Simulation summary

r2SCAN run on Sn4In3Mg (space group P4/mmm) finished: magnesium electric field gradient (V_zz) = -0.01 ×10²¹ V/m²
r2SCAN+U run on beta-sodium titanium pyrophosphate finished: sodium electric field gradient (V_zz) = -0.39 ×10²¹ V/m², (V_xx − V_yy)/V_zz at the Na site = 0.77, abs(C_Q) for Na = 0.974 MHz, highest zero-field quadrupole resonance frequency of the Na nuclei = 0.533 MHz, titanium electric field gradient (V_zz) = 6.06 ×10²¹ V/m², (V_xx − V_yy)/V_zz at the Ti site = 0.04
r2SCAN run on GaBaSi (space group P6_3/mmc) finished: gallium electric field gradient (V_zz) = 0.98 ×10²¹ V/m², (V_xx − V_yy)/V_zz at the Ga site = 0.00, abs(C_Q) for Ga = 4.05 MHz, highest zero-field quadrupole resonance frequency of the Ga nuclei = 2.02 MHz, silicon electric field gradient (V_zz) = -1.70 ×10²¹ V/m², (V_xx − V_yy)/V_zz at the Si site = 0.00
r2SCAN run on Zr3Ni (space group Pnma) finished: nickel electric field gradient (V_zz) = 6.81 ×10²¹ V/m², (V_xx − V_yy)/V_zz at the Ni site = 0.04, abs(C_Q) for Ni = 26.7 MHz, highest zero-field quadrupole resonance frequency of the Ni nuclei = 13.3 MHz
r2SCAN+rVV10 run on BiYTe3 (space group P2_1/m) finished: yttrium electric field gradient (V_zz) = -0.37 ×10²¹ V/m², (V_xx − V_yy)/V_zz at the Y site = 0.64, bismuth electric field gradient (V_zz) = 5.50 ×10²¹ V/m², (V_xx − V_yy)/V_zz at the Bi site = 0.69, abs(C_Q) for Bi = 56.1 MHz, highest zero-field quadrupole resonance frequency of the Bi nuclei = 8.97 MHz
r2SCAN run on InRhNb (space group Immm) finished: niobium electric field gradient (V_zz) = -2.09 ×10²¹ V/m², (V_xx − V_yy)/V_zz at the Nb site = 0.78, abs(C_Q) for Nb = 16.2 MHz, highest zero-field quadrupole resonance frequency of the Nb nuclei = 2.55 MHz, rhodium electric field gradient (V_zz) = -3.58 ×10²¹ V/m², (V_xx − V_yy)/V_zz at the Rh site = 0.99
r2SCAN+rVV10 run on RbH2SBr (space group Pmma) finished: rubidium electric field gradient (V_zz) = 4.15 ×10²¹ V/m², (V_xx − V_yy)/V_zz at the Rb site = 0.12, abs(C_Q) for Rb = 13.4 MHz, highest zero-field quadrupole resonance frequency of the Rb nuclei = 6.71 MHz, hydrogen electric field gradient (V_zz) = 1.87 ×10²¹ V/m², (V_xx − V_yy)/V_zz at the H site = 0.15
r2SCAN run on AlCo3Y2Ge4 (space group P-4m2) finished: yttrium electric field gradient (V_zz) = 3.18 ×10²¹ V/m², (V_xx − V_yy)/V_zz at the Y site = 0.24, aluminum electric field gradient (V_zz) = -0.23 ×10²¹ V/m², (V_xx − V_yy)/V_zz at the Al site = 0.00, abs(C_Q) for Al = 0.816 MHz, highest zero-field quadrupole resonance frequency of the Al nuclei = 0.245 MHz
r2SCAN run on In5Ag3Ba2 (space group Ibam) finished: barium electric field gradient (V_zz) = 3.08 ×10²¹ V/m², (V_xx − V_yy)/V_zz at the Ba site = 0.04, abs(C_Q) for Ba = 17.6 MHz, highest zero-field quadrupole resonance frequency of the Ba nuclei = 8.78 MHz
r2SCAN run on K2CaRhO4 (space group P2/m) finished: calcium electric field gradient (V_zz) = 4.70 ×10²¹ V/m², (V_xx − V_yy)/V_zz at the Ca site = 0.27, abs(C_Q) for Ca = 4.64 MHz, highest zero-field quadrupole resonance frequency of the Ca nuclei = 0.986 MHz, rhodium electric field gradient (V_zz) = 3.88 ×10²¹ V/m², (V_xx − V_yy)/V_zz at the Rh site = 0.35
r2SCAN+rVV10 run on C7H4Cl5FOTi (space group P2_1/c) finished: titanium electric field gradient (V_zz) = 1.48 ×10²¹ V/m², (V_xx − V_yy)/V_zz at the Ti site = 0.42, abs(C_Q) for Ti = 8.87 MHz, highest zero-field quadrupole resonance frequency of the Ti nuclei = 1.87 MHz, oxygen electric field gradient (V_zz) = -13.5 ×10²¹ V/m², (V_xx − V_yy)/V_zz at the O site = 0.44
r2SCAN run on PbCaLi2F8 (space group I-4) finished: calcium electric field gradient (V_zz) = -0.89 ×10²¹ V/m², (V_xx − V_yy)/V_zz at the Ca site = 0.00, abs(C_Q) for Ca = 0.879 MHz, highest zero-field quadrupole resonance frequency of the Ca nuclei = 0.188 MHz, lead electric field gradient (V_zz) = -3.50 ×10²¹ V/m², (V_xx − V_yy)/V_zz at the Pb site = 0.00
r2SCAN run on AlAg2BaF8 (space group P-1) finished: aluminum electric field gradient (V_zz) = 0.36 ×10²¹ V/m², (V_xx − V_yy)/V_zz at the Al site = 0.99, abs(C_Q) for Al = 1.28 MHz, highest zero-field quadrupole resonance frequency of the Al nuclei = 0.340 MHz
r2SCAN run on Pd6Sr2As (space group C2/m) finished: strontium electric field gradient (V_zz) = 1.25 ×10²¹ V/m², (V_xx − V_yy)/V_zz at the Sr site = 0.23, abs(C_Q) for Sr = 9.23 MHz, highest zero-field quadrupole resonance frequency of the Sr nuclei = 1.53 MHz, arsenic electric field gradient (V_zz) = -5.24 ×10²¹ V/m², (V_xx − V_yy)/V_zz at the As site = 0.65
r2SCAN run on Pt5CaGe2 (space group Immm) finished: calcium electric field gradient (V_zz) = 1.97 ×10²¹ V/m², (V_xx − V_yy)/V_zz at the Ca site = 0.16, abs(C_Q) for Ca = 1.94 MHz, highest zero-field quadrupole resonance frequency of the Ca nuclei = 0.415 MHz, germanium electric field gradient (V_zz) = 9.86 ×10²¹ V/m², (V_xx − V_yy)/V_zz at the Ge site = 0.41
r2SCAN+rVV10 run on Bi4Mg2Ba3 (space group C2/m) finished: magnesium electric field gradient (V_zz) = 0.44 ×10²¹ V/m², (V_xx − V_yy)/V_zz at the Mg site = 0.71, abs(C_Q) for Mg = 2.13 MHz, highest zero-field quadrupole resonance frequency of the Mg nuclei = 0.593 MHz
r2SCAN run on WMn2Ge (space group I4/mmm) finished: germanium electric field gradient (V_zz) = 9.72 ×10²¹ V/m², (V_xx − V_yy)/V_zz at the Ge site = 0.00, abs(C_Q) for Ge = 46.1 MHz, highest zero-field quadrupole resonance frequency of the Ge nuclei = 7.68 MHz
r2SCAN run on MoMnN2 (space group Pbcm) finished: manganese electric field gradient (V_zz) = -3.88 ×10²¹ V/m², (V_xx − V_yy)/V_zz at the Mn site = 0.03, abs(C_Q) for Mn = 31.0 MHz, highest zero-field quadrupole resonance frequency of the Mn nuclei = 9.29 MHz, molybdenum electric field gradient (V_zz) = -3.24 ×10²¹ V/m², (V_xx − V_yy)/V_zz at the Mo site = 0.16
r2SCAN+rVV10 run on C12H22CdCl2N4S2 (space group P-1) finished: cadmium electric field gradient (V_zz) = 6.41 ×10²¹ V/m², (V_xx − V_yy)/V_zz at the Cd site = 0.26, sulfur electric field gradient (V_zz) = 20.7 ×10²¹ V/m², (V_xx − V_yy)/V_zz at the S site = 0.20, abs(C_Q) for S = 34.7 MHz, highest zero-field quadrupole resonance frequency of the S nuclei = 17.4 MHz
r2SCAN run on Ru2CoHfC (space group P4/mmm) finished: carbon electric field gradient (V_zz) = 0.28 ×10²¹ V/m², (V_xx − V_yy)/V_zz at the C site = 0.00
r2SCAN run on Zr4O (space group Cmce) finished: oxygen electric field gradient (V_zz) = 0.58 ×10²¹ V/m², (V_xx − V_yy)/V_zz at the O site = 0.89, abs(C_Q) for O = 0.361 MHz, highest zero-field quadrupole resonance frequency of the O nuclei = 0.097 MHz
r2SCAN run on Ga2SrGeO6 (space group C2/c) finished: strontium electric field gradient (V_zz) = -9.54 ×10²¹ V/m², (V_xx − V_yy)/V_zz at the Sr site = 0.71, abs(C_Q) for Sr = 70.4 MHz, highest zero-field quadrupole resonance frequency of the Sr nuclei = 11.2 MHz, gallium electric field gradient (V_zz) = -8.78 ×10²¹ V/m², (V_xx − V_yy)/V_zz at the Ga site = 0.81
r2SCAN+rVV10 run on C10H11Br2CuNO5S (space group P-1) finished: nitrogen electric field gradient (V_zz) = -3.66 ×10²¹ V/m², (V_xx − V_yy)/V_zz at the N site = 0.78, abs(C_Q) for N = 1.81 MHz, highest zero-field quadrupole resonance frequency of the N nuclei = 1.71 MHz, copper electric field gradient (V_zz) = -9.32 ×10²¹ V/m², (V_xx − V_yy)/V_zz at the Cu site = 0.31
r2SCAN run on Ag2GeTeO6 (space group R3) finished: germanium electric field gradient (V_zz) = 1.34 ×10²¹ V/m², (V_xx − V_yy)/V_zz at the Ge site = 0.00, abs(C_Q) for Ge = 6.36 MHz, highest zero-field quadrupole resonance frequency of the Ge nuclei = 1.06 MHz, tellurium electric field gradient (V_zz) = 3.37 ×10²¹ V/m², (V_xx − V_yy)/V_zz at the Te site = 0.00
r2SCAN run on AuCu3 (space group P6_3/mmc) finished: copper electric field gradient (V_zz) = 0.81 ×10²¹ V/m², (V_xx − V_yy)/V_zz at the Cu site = 0.43, abs(C_Q) for Cu = 4.29 MHz, highest zero-field quadrupole resonance frequency of the Cu nuclei = 2.21 MHz
r2SCAN+rVV10 run on Fr6H5F (space group C2/m) finished: fluorine electric field gradient (V_zz) = 0.048 ×10²¹ V/m², (V_xx − V_yy)/V_zz at the F site = 0.38
r2SCAN run on gamma-Na2BeF4 (space group Pnma) finished: beryllium electric field gradient (V_zz) = 0.075 ×10²¹ V/m², (V_xx − V_yy)/V_zz at the Be site = 0.82, abs(C_Q) for Be = 0.096 MHz, highest zero-field quadrupole resonance frequency of the Be nuclei = 0.053 MHz
r2SCAN run on NH4BPO4F (space group P213) finished: nitrogen electric field gradient (V_zz) = 0.183 ×10²¹ V/m², (V_xx − V_yy)/V_zz at the N site = 0.00, abs(C_Q) for N = 0.091 MHz, highest zero-field quadrupole resonance frequency of the N nuclei = 0.068 MHz, boron electric field gradient (V_zz) = 0.146 ×10²¹ V/m², (V_xx − V_yy)/V_zz at the B site = 0.00
r2SCAN+rVV10 run on PbTl2Cl8 (space group C2/m) finished: thallium electric field gradient (V_zz) = -31.8 ×10²¹ V/m², (V_xx − V_yy)/V_zz at the Tl site = 0.27, lead electric field gradient (V_zz) = 15.3 ×10²¹ V/m², (V_xx − V_yy)/V_zz at the Pb site = 0.62
r2SCAN run on Al9MnMg (space group P6_3/mmc) finished: magnesium electric field gradient (V_zz) = -0.28 ×10²¹ V/m², (V_xx − V_yy)/V_zz at the Mg site = 0.00, abs(C_Q) for Mg = 1.33 MHz, highest zero-field quadrupole resonance frequency of the Mg nuclei = 0.399 MHz, manganese electric field gradient (V_zz) = -2.83 ×10²¹ V/m², (V_xx − V_yy)/V_zz at the Mn site = 0.00
r2SCAN+rVV10 run on SbOF3 (space group Cmcm) finished: antimony electric field gradient (V_zz) = -10.8 ×10²¹ V/m², (V_xx − V_yy)/V_zz at the Sb site = 0.74, abs(C_Q) for Sb = 142 MHz, highest zero-field quadrupole resonance frequency of the Sb nuclei = 39.1 MHz, oxygen electric field gradient (V_zz) = 17.4 ×10²¹ V/m², (V_xx − V_yy)/V_zz at the O site = 0.02
r2SCAN+rVV10 run on Sr3Na2Cl8 (space group C2/m) finished: sodium electric field gradient (V_zz) = -0.33 ×10²¹ V/m², (V_xx − V_yy)/V_zz at the Na site = 0.97, abs(C_Q) for Na = 0.825 MHz, highest zero-field quadrupole resonance frequency of the Na nuclei = 0.472 MHz